Computed values

When an ultrathin sheet of AgP2SbSe6 [C2, #5] (1 layer) is calculated with PBE+D3(BJ), the hole mass (harmonic mean over directions) is 0.899 m_e. When the Ga_Cd defect in CdKSb [P4/nmm, #129] (1 in 8) is calculated with PBE, the calculated gap between filled and empty levels is 0.000 eV. When the V_Sc^{0} defect (site 2 of 3) in InSc3YN5 [Cm, #8] (30-atom cell) is calculated with PBEsol (remark: doubtful: the moment doesn't fit the electron count, so bands are partly filled on this k-mesh), the net spin moment of the cell is 0.676 μB and the largest spin moment on one atom is 0.083 μB. When the Li_Ag^{0} defect in In2AgLi2 [R3m, #160] (35-atom cell, from the pure elements) is calculated with PBE, the formation energy is -0.33 eV. We ran BLYP on a neutral Si interstitial in LaPt2Si2 [I4/mmm] (25-atom cell) and found that its density of states within about 0.4 eV of the Fermi level is 0.535 states/eV per atom. We ran r2SCAN on the (10-10) surface of MoAl5 [P6322] (4.3 Å film) and found that its density of states within about 0.2 eV of the Fermi level is 0.609 states/eV per atom. We ran r2SCAN on TaNbCr4 [P63mc] and found that its formation energy is 0.12 eV per atom. When CsCl-type AlNi(110) surface (12.3 Å film) is calculated with PBEsol, the density of states within about 0.2 eV of the Fermi level is 0.493 states/eV per atom.